Computed values

intermetallic Th₂Pd₂Bi in P4/mbm, element: Pd
functional: r²SCAN, with a core hole
mean Pd 3d5/2 binding energy with a core hole: 337.17 eV
range of the Pd 3d5/2 binding energies over the sites: 0.00 eV